Relaxed structures from a DFT study of La on Zr's site next to Y on Hf's site in HfZrO4 (Pc)

They can include metastable forms and reference structures, such as a clean host or a free molecule. Learned potentials proposed many of the starting structures, and made any amorphous part.

A periodic cell (Hf23LaO96YZr23, charge -2), relaxed in r2SCAN:
144
Lattice="-5.2808 -10.1022 5.078 -5.2348 5.0511 -10.1561 5.2962 -5.0511 -10.1561" pbc="T T T"
Zr -0.112 -1.186 -17.75
O -1.336 -4.881 -16.515
O -1.357 0.194 -16.463
O -3.278 -2.893 -15.888
O -0.644 -2.159 -15.865
Hf -2.419 -6.226 -15.241
Hf 0.227 -3.869 -15.211
Hf -2.409 -1.183 -15.212
O -3.834 -5.277 -13.965
O -1.273 -4.754 -14.03
O -3.804 -0.197 -13.956
O -1.171 0.206 -13.957
O -2.023 -7.3 -13.508
O -4.586 -7.963 -13.395
O -4.535 -2.902 -13.396
O 0.72 -2.861 -13.403
O -1.932 -2.121 -13.348
Zr -2.785 -8.942 -12.712
Zr -5.386 -6.246 -12.691
Zr -2.741 -3.887 -12.694
Zr 2.549 -3.834 -12.653
Zr -0.119 -1.174 -12.689
Zr -2.752 1.178 -12.696
La -0.018 -6.336 -12.645
O 3.998 -4.778 -11.455
O -4.004 -10.292 -11.409
O -1.356 -9.898 -11.43
O -4.026 -5.234 -11.418
O 1.317 -5.022 -11.35
O -4.006 -0.195 -11.42
O -1.373 0.21 -11.41
O -1.446 -4.807 -11.323
O -3.343 -7.903 -10.874
O 1.937 -2.751 -10.852
O -5.959 -2.198 -10.866
O -3.287 2.158 -10.851
O -5.957 -7.235 -10.839
O -3.339 -2.845 -10.842
O -0.685 -2.147 -10.843
O -0.765 -7.276 -10.561
Hf -2.424 -11.266 -10.165
Hf -5.061 -8.93 -10.158
Hf -5.064 -3.878 -10.165
Hf -2.433 -1.168 -10.165
Hf -5.06 1.164 -10.17
Hf 0.221 -8.973 -10.142
Hf -2.454 -6.219 -10.111
Y 2.803 -6.247 -10.136
Hf 0.192 -3.829 -10.116
O -3.817 -10.286 -8.896
O -1.197 -9.898 -8.87
O -3.849 -5.235 -8.892
O -6.456 -4.859 -8.903
O -1.211 -4.834 -8.856
O -3.823 -0.205 -8.891
O -6.455 0.189 -8.904
O -1.2 0.201 -8.894
O 1.367 -5.176 -8.799
O 4.1 -4.824 -8.837
O -4.554 2.164 -8.352
O -1.917 -12.24 -8.341
O -4.558 -7.939 -8.336
O 0.756 -7.931 -8.337
O -7.192 -7.212 -8.326
O -4.566 -2.896 -8.332
O 0.716 -2.837 -8.308
O -7.189 -2.164 -8.332
O -1.924 -2.153 -8.34
O -1.982 -7.156 -8.192
O 3.383 -7.245 -8.172
Zr -0.138 -11.286 -7.602
Zr -2.773 -8.92 -7.602
Zr 2.507 -8.938 -7.585
Zr -5.407 -6.235 -7.639
Zr -0.131 -6.221 -7.624
Zr -8.044 -3.869 -7.623
Zr -2.761 -3.865 -7.628
Zr 2.501 -3.87 -7.598
Zr -5.396 -1.182 -7.617
Zr -0.143 -1.158 -7.618
Zr -2.786 1.186 -7.623
O -3.99 -5.271 -6.377
O -6.657 -4.88 -6.372
O -4.031 -10.258 -6.342
O 1.247 -10.291 -6.335
O -1.379 -9.894 -6.328
O -9.255 -5.27 -6.339
O 1.255 -5.261 -6.3
O -1.366 -4.846 -6.33
O -4.025 -0.189 -6.345
O -1.393 0.205 -6.343
O -0.692 -12.26 -5.762
O -5.946 -7.229 -5.782
O -0.659 -7.242 -5.76
O -8.628 -2.861 -5.822
O -3.325 -2.859 -5.836
O 1.94 -2.873 -5.765
O -5.966 -2.205 -5.784
O -0.686 -2.182 -5.788
O -3.339 2.221 -5.818
O -3.326 -7.941 -5.74
Hf -5.065 -3.932 -5.152
Hf 0.18 -13.994 -5.088
Hf -2.437 -11.241 -5.059
Hf -5.088 -8.925 -5.071
Hf 0.199 -8.937 -5.059
Hf -2.413 -6.253 -5.111
Hf -7.711 -6.231 -5.092
Hf 0.197 -3.88 -5.079
Hf -2.425 -1.172 -5.091
O -3.83 -5.408 -3.856
O -6.474 -4.896 -3.853
O -3.708 -0.057 -3.878
O -3.84 -10.285 -3.812
O -1.198 -9.895 -3.795
O -9.109 -5.26 -3.824
O -1.189 -4.883 -3.822
O -1.155 0.172 -3.83
O -4.493 -3.134 -3.416
O -7.207 -7.224 -3.26
O -1.923 -7.235 -3.253
O 0.706 -2.889 -3.272
O -1.96 -2.171 -3.272
O -1.955 -12.243 -3.233
O -4.596 -7.986 -3.207
Zr -5.415 -6.242 -2.567
Zr -2.794 -3.945 -2.591
Zr -2.783 -8.92 -2.532
Zr -0.144 -6.247 -2.538
Zr -0.153 -1.188 -2.539
O -4.039 -10.305 -1.255
O -1.413 -9.919 -1.257
O -4.015 -5.328 -1.277
O -1.401 -4.891 -1.262
O -3.511 -2.897 -0.91
O -0.669 -2.251 -0.779
O -3.331 -7.947 -0.681
O -5.982 -7.232 -0.694
Hf -2.465 -11.273 -0.001
Hf -5.094 -8.927 -0.005
Hf -2.456 -6.238 -0.008
O -3.837 -10.288 1.265
O -3.852 -5.252 1.262
O -4.595 -7.931 1.814
